DFT results

We ran detailed balance with unit sticking on r2SCAN+rVV10//rev-vdW-DF2 on HCHO adsorbed on Ru(10-11) (remark: the same calculation in rev-vdW-DF2 missed its lab check on binding energies) and found that its log10 of the desorption rate constant in s⁻¹ (200 °C) is -6.1, its log10 of the desorption rate constant in s⁻¹ (300 °C) is -2.0 and its log10 of the desorption rate constant in s⁻¹ (400 °C) is 0.9.

When breakdown of CH3C(CH)(CH3)NH2 already adsorbed on copper (111) into CH3C(CH)CH3* and NH2* is calculated with RPBE//rev-vdW-DF2, the activation barrier from the adsorbed reactant is 1.15 eV.

We ran LDA on Co at the Σ5 (210)[001] symmetric tilt grain boundary in fcc Rh (taking the place of rhodium atoms, 1.24 solute atoms per square nanometre) and found that its magnetic moment of the Co solute is 1.52 μB.

We ran r2SCAN-D4//ωB97X-D3(BJ) on F atom elimination from ZrF4(OH2) upon gas-phase electron capture to leave the ZrF3(OH2)⁻ anion (remark: not checked against measurements) and found that its thermochemical threshold energy at 0 K is 6.11 eV.

When a C atom (bonded to 3 H and Al, and to Si of the surface) of intact adsorbed AlMe2Cl on beta-Si3N4 (0001) (clean surface) (adsorbed at a surface density of 0.67 × 10¹⁴ per cm²) is calculated with r2SCAN+rVV10 (remark: the surface is metastable, as it has a lower form; at best metastable, as a reacted form is lower), the shortest bond length C-H is 1.09 Å, the longest bond length C-H is 1.11 Å, the bond length C-Al is 2.22 Å, the bond length C-Si (to the surface) is 1.90 Å and the height above the adsorbate-free surface's top heavy atom is 1.4 Å.

When As_Ga-V_Ga in GaAs (charge -1, atom: Ga with 4 As at 2.42 to 2.48 Å, 3.9 Å from the defect) is calculated with HSE06 ΔSCF on r2SCAN geometries (remark: such values missed their lab check, which had only other elements; one k-point can split like atoms by about 0.3 eV), the core-level Ga 2p binding-energy shift (relative to the perfect crystal) is -0.51 eV.

We ran r²SCAN on a Zn atom (bonded to 4 O and 1 H; to 4 O without the defect; 1.88 Å from the defect) at interstitial H (charge -1; as H on metal; nearest metals Zn at 1.7 Å, Zn at 1.9 Å, Zn at 2.1 Å, Ga at 2.7 Å and Zn at 2.7 Å) in a-InGaZnO4 (low density, 5.53 g/cc) (remark: such values missed their lab check; a learned potential made the glass; usually not the lowest form at this charge) and found that its quadrupole coupling C_Q of ⁶⁷Zn is -19.6 MHz and its field-gradient asymmetry η is 0.21.

We ran scalar-relativistic Hartree-Fock on the neon–osmium neutral-atom pair in isolation (lowest electronic state found, relative to the separated-atom limit) (remark: not checked against measurements; lacks spin-orbit coupling, which matters here) and found that its interaction energy (0.9 Å apart) is 130.9 eV, its interaction energy (1 Å apart) is 84.42 eV, its interaction energy (1.1 Å apart) is 54.54 eV, its interaction energy (1.2 Å apart) is 35.43 eV, its interaction energy (1.3 Å apart) is 23.35 eV and its interaction energy (1.4 Å apart) is 15.84 eV.